First-principles data

Crystal, Space group, Case, Method, Remark, Result
amorphous In-Ga-Zn oxide (In:Ga:Zn = 1:1:2), -, "O atom (bonded to 1 In, 2 Ga and 1 Zn; 3.98 Å from the defect) at interstitial H (charge +1; as a hydroxyl; nearest metals Zn at 2.6 Å, In at 2.6 Å, In at 2.8 Å, Zn at 2.8 Å and Ga at 3.0 Å)", r2SCAN, such values missed their lab check; a learned potential made the glass, electric quadrupole coupling constant C_Q of the O-17 nucleus -3.78 MHz; quadrupole asymmetry parameter η 0.77
gas-phase ion-pair formation e⁻ + ZnMeF → ZnF⁻ + CH3⁺ + e⁻, -, -, B2GP-PLYP-D3(BJ)//ωB97X-D3(BJ), not checked against measurements, thermochemical threshold at 0 K 11.05 eV
"SiO₂(101) (α-cristobalite, 4.9 NH₂/nm²)", -, "band of the Si-N stretch of NH2 bonded to Hf and Si (mixed with the motion of the slab's own bonds; 2 modes per cell) at the reacting site after the step N-H* + HfCl4 → N-HfCl3* + HCl, 1.6 nm² cell", HSE06-D3(BJ), one of several forms of this termination; the product may have lower forms, d_avg of the bonds involved in the stretching mode 1.740 Å
gas-phase dissociative ionization e⁻ + MnMe(CO)3 → Mn(CO)3 + CH3⁺ + 2 e⁻, -, -, B2GP-PLYP-D3(BJ)//ωB97X-D3(BJ), not checked against measurements; a ground state's spin is unsure; spin-contaminated, thermochemical threshold at 0 K 12.77 eV
bare RuAl(110), -, "C atom (in C8H12Pt; bonded to H and 2 C, and to Ru of the surface; C-C 1.46 to 1.47 Å, C-surface Ru 2.33 Å) of reacted Pt(MeCp)Me3 (split into C8H12Pt (on Al and Ru), CH3 (on Al and Ru) and H (on Ru)), coverage 1.00 per nm²", RPBE ΔSCF on r2SCAN+rVV10 geometries, "its lab check passed, but had no case like this; other products may be lower", BE(C 1s) relative to the Fermi edge with single-line experimental calibration 283.72 eV
the gas-phase ion-pair formation e⁻ + BMe2(AsH3) → BMe(AsH3)⁺ + CH3⁻ + e⁻, -, -, r2SCAN-D4//ωB97X-D3(BJ), not checked against measurements; the neutral has a lower form, thermochemical threshold at 0 K 10.11 eV
bare TiSi₂(001) in the C54 phase, -, "reaction Hf(NMe2)4 → C8H23HfN4* + H* (by C-H scission; Hf(NMe2)4 = tetrakis(dimethylamido)hafnium), 1.57 nm² cell", optB88-vdW//r2SCAN+rVV10, r2SCAN+rVV10 missed its lab check on barriers; the slab has a lower form, "reaction barrier from the adsorbed state 1.03 eV; transition-state level, with the zero of energy at the separated reactants -2.30 eV"
Cl at the asymmetric 104° grain boundary (2 -3 5)/(-1 0 -1) in MnP-type NiSi, -, "lowest arrangement found, 3.16 solute atoms per nm²", RPBE, not checked against measurements; the solute changed the boundary's structure; a lower structure may exist, mean energy of segregation per solute atom from its most stable position in bulk NiSi (negative if exothermic) -4.72 eV
organosilicate glass (SiCOH) with CH3/Si = 2/3 (Si₂₇C₁₈O₄₅H₅₄ model), -, one CO2 molecule, transition-state theory on r2SCAN+rVV10, "not checked against measurements; the glass is a bond-switching model; uncertain by an order of magnitude or more; a real film may be far more permeable; in some cells one of the path's saddles is unconfirmed, so the barrier may be too low, or a lower path may be missing, or what the saddle joins is unconfirmed, or the top is approximate, as no saddle converged", "log₁₀[P/(mol m⁻¹ s⁻¹ Pa⁻¹)] for the dilute gas at 25 °C, 5-cell median -15.4; log₁₀[P/(mol m⁻¹ s⁻¹ Pa⁻¹)] for the dilute gas at 200 °C, 5-cell median -15.2; log₁₀[P/(mol m⁻¹ s⁻¹ Pa⁻¹)] for the dilute gas at 400 °C, 5-cell median -15.1"
SiF₂I* → SiFI* + F* on Ru/Si-terminated RuSi(110) with the CsCl structure, -, -, RPBE//rev-vdW-DF2, not checked against measurements, reaction energy at infinite separation of the adsorbed species 0.89 eV
"freestanding ZrO₂ membrane with (001) faces and 8 cation layers, derived from the polar oIII polymorph (Pca2_1)", -, "polar axis c, bare, faces named by its polarization as cut", LDA on r2SCAN+rVV10 geometries, not checked against measurements, energy of the uncleaved crystal above the bulk monoclinic phase (space group P21/c) 40.1 meV per cation
gas-phase dissociative ionization e⁻ + AsCl2(NEt2) → AsCl2 + NEt2⁺ (rearranged) + 2 e⁻, -, -, PBE0-D3(BJ)//ωB97X-D3(BJ), not checked against measurements, thermochemical threshold at 0 K 7.60 eV
AlH₂Br on W(110), -, -, RPBE//rev-vdW-DF2, "the same calculation in rev-vdW-DF2 missed its lab check on binding energies; some starts fell apart, so it may be short-lived", harmonic free energy of adsorption at 10 Pa and 200 °C -1.62 eV; harmonic free energy of adsorption at 10 Pa and 300 °C -1.37 eV; harmonic free energy of adsorption at 10 Pa and 400 °C -1.11 eV
interstitial O in amorphous In-Ga-Zn oxide (In:Ga:Zn = 1:3:2), -, "at a site where it rests at charge 0 as a peroxide ion, with O bonded to Zn at 1.98 Å, Zn at 2.07 Å, and O bonded to Ga at 1.85 Å, Ga at 2.13 Å, Fermi level at the conduction band minimum, against ½O2", DD-PBE0, "a learned potential made the glass; not checked against measurements, and a related check on crystals missed; a single hole may be bound too weakly; one site in one model; includes a lasting rearrangement of the glass", "E_form, charge state -1 -0.40 eV"
gas-phase dissociative electron attachment e⁻ + OEt → HCHO + CH3⁻, -, parent molecule: ethoxyl radical, r2SCAN-D4//ωB97X-D3(BJ), not checked against measurements; a structure keeps a stray imaginary mode, thermochemical threshold at 0 K 0.75 eV
Si–N bond cleavage in the silicon oxynitride cluster model Si(OSiH₃)(NH₂)₂-NHSiH₃ by F⁻ in aqueous solution, -, "3 further explicit waters, etchant at 1 mol/L, associative path", ωB97M-V/SMD//B3LYP-D4, this method missed its lab check; ωB97M-V's Si-N barriers are far below those from measured etch rates, Gibbs free energy barrier at 25 °C (largest rise from the reactants or any preceding minimum) 75.7 kJ/mol; log10 of the pseudo-first-order Eyring rate constant per bond in s⁻¹ at 25 °C and 1 mol/L etchant -0.5; per-bond log_10(k_TST/L mol⁻¹ s⁻¹) at 25 °C in the dilute limit -0.5
"H2S adsorbed on chlorinated α-Al2O3(0001), with 5.1 terminal Cl and 5.1 bridging OH per nm²", -, "coverage 0.73 per nm², intact", r2SCAN+rVV10, -, net Bader charge of the adsorbate 0.06 e; VL shift upon adsorption -0.28 eV
t-phase Hf₀.₅Zr₀.₅O₂ (P42/nmc) with 6.25% Sc (cation-site basis) and 1.56% compensating O vacancies (O-site basis), -, "clamped to the polar phase's (111) plane at +3% biaxial strain, in its own lowest orientation, one quasi-random Hf15Zr15Sc2O63 cell", r2SCAN+rVV10, "the tetragonal cell is distorted, and is tetragonal only on average", CN_eff(O) 3.3; average bond length of O 2.140 Å
O-deficient site (V_O) with added F close to the a-Al₂O₃/a-In₃GaZn₂O₈ interface, -, 1.3 Å into the amorphous Al2O3 from interface 1, HSE06, one site in one model; not checked against measurements, "dissociation energy for release of a free F atom, defect charge q = +1 in both initial and final states 6.88 eV"
"amorphous WO₃ with an OH density of 4.1 nm⁻², as a model of native W oxide", -, "H2O adsorbed on a full inhibitor layer of acetic acid (bound by AcOH + OH* → C2H3O2* + H2O; 3.4 per nm²), 1.46 nm² cell", transition-state theory on optB88-vdW//r2SCAN+rVV10, r2SCAN+rVV10 missed its lab check on layers' densities and losses; one patch of a glass that a learned potential made, "activation energy for molecular desorption from the Arrhenius equation at 250 °C 0.76 eV; 150 °C rate constant for desorption as the intact molecule, as log10(k/s⁻¹) 7.7; 250 °C rate constant for desorption as the intact molecule, as log10(k/s⁻¹) 9.4; 350 °C rate constant for desorption as the intact molecule, as log10(k/s⁻¹) 10.6; 450 °C rate constant for desorption as the intact molecule, as log10(k/s⁻¹) 11.4"
monoclinic HfZrO₄ (HZO), Pc, "aluminum substituting for zirconium, polar orthorhombic phase, Hf and Zr in alternate (001) planes, charge 0, spin 1/2, about C1 symmetry, nucleus: Al with 6 O at 1.92 to 2.00 Å, part of the defect, 1.97 Å from the atom with the most spin", HSE06, "a lower, rearranged state exists; the isotropic part lacks core polarization", isotropic hyperfine parameter a for ²⁷Al -24.8 MHz; ²⁷Al anisotropic hyperfine constant b (A∥ = a + 2b) 0.96 MHz
product complex for the gas-phase ligand-exchange reaction Ga(CH₃)₃ + Zn(C₂H₅)₂ → Ga(C₂H₅)(CH₃)₂ + Zn(C₂H₅)(CH₃), -, singlet, ωB97X-D3(BJ), -, Zn-C internuclear distance for the bond formed in going from reactants to products 1.99 Å; Mayer bond order of the new Zn–C bond made by the reaction 0.94
electron-attachment-induced fragmentation of vapor-phase InOBr into InO⁻ and neutral Br, -, -, ωB97M-V//ωB97X-D3(BJ), not checked against measurements, thermochemical threshold at 0 K 0.44 eV
InGaZnO₄ in the R3m structure with 11.1% Sn occupancy of the In positions (dopant density 1.4×10²¹ cm⁻³), -, "crystal with Ga and Zn in separate layers, periodic array of neutral dopants, at the undoped r2SCAN lattice, no spin-orbit coupling", HSE06 on r2SCAN geometries, not checked against measurements, free-electron-to-donor ratio n/ND 1; computed energy gap of the pure host crystal 2.995 eV
"O⁻ formation from gaseous Ni(O)H by electron-induced ion-pair dissociation, leaving NiH⁺", -, -, CCSD(T)//ωB97X-D3(BJ), not checked against measurements; a ground state's spin is unsure, thermochemical threshold at 0 K 10.18 eV
gas-phase reaction Cu(nacnac) → Cu + nacnac, -, "nacnac: N,N'-dimethyl-2,4-pentanediiminato", a collision-limit estimate on ωB97M-V//PBE0-D3(BJ), not checked against measurements, log10 of the upper-bound first-order rate constant (s⁻¹) in the high-pressure limit at 200 °C -19.6; log10 of the upper-bound first-order rate constant (s⁻¹) in the high-pressure limit at 300 °C -13.1; log10 of the upper-bound first-order rate constant (s⁻¹) in the high-pressure limit at 400 °C -8.5
S substituting for Co at the coincidence interface of Si-terminated CoSi2(111) with β-Si3N4(0001), -, "one solute atom per 0.49 nm², matched at 4:1 surface cells, rotated by 0°, Si3N4 strained by -1.2% and -1.2%", r2SCAN, "this method missed its lab check; an idealized interface, with no sites tried inside the Si3N4; the fracture surfaces are metastable", "free-surface minus interface segregation energy per solute atom (Rice-Wang, negative = embrittling), with the solute on the CoSi₂ fracture surface -1.00 eV; W_sep(segregated) − W_sep(clean) per unit area, solute on the CoSi₂ fracture surface -0.33 J m⁻²"
substitutional O atom in the top layer of Ti(0001), -, O relaxes off the site, rev-vdW-DF2, "this method missed its lab check on pure metals; magnetic, but relaxed without spin; metastable, as the impurity lies lower away from the site", formation energy of substitutional O on the Ti site relative to H₂O(g) − H₂(g) and Ti(s) -2.43 eV; ΔE_seg (this site minus the equivalent site at 4.5 Å depth) -1.00 eV
the gas-phase ligand exchange Pt(CH3)2(CO)2 + AlCl3 → Pt(CH3)Cl(CO)2 + Al(CH3)Cl2, -, -, PBE0-D3(BJ)//ωB97X-D3(BJ), not checked against measurements, molar reaction enthalpy ΔrH at T = 298 K 35.4 kJ/mol
reaction CO* → C* + O* on Al/Ni-terminated NiAl(110) precovered with 4.3 CO per nm², -, 0.94 nm² cell, harmonic transition-state theory on rev-vdW-DF2, this method missed its lab check on clean surfaces' barriers, "log₁₀ of the forward rate constant kf (s⁻¹) at 200 °C -5.1; log₁₀ of the forward rate constant kf (s⁻¹) at 300 °C -2.2; log₁₀ of the forward rate constant kf (s⁻¹) at 400 °C -0.1; log10 of the backward rate constant in site⁻¹ s⁻¹ at 300 °C and unit coverages -4.5; log10 of the reactive sticking coefficient at 300 °C, neglecting site blocking by the layer -7.4"
the gas-phase dissociation TaO(OH)3⁻ → Ta(OH)3⁻ + O, -, -, ωB97M-V//ωB97X-D3(BJ), not checked against measurements; the ion is at best metastable, reaction energy for dissociation at 0 K 7.78 eV
wurtzite-structure AlN with 16.7% of its cation sites occupied by Y, -, "(0001) film at +3% biaxial strain, one quasi-random Al40Y8N48 cell", r2SCAN+rVV10, -, average QTAIM atomic charge of Al 2.48 e; average QTAIM atomic charge of Y 1.99 e; average QTAIM atomic charge of N -2.40 e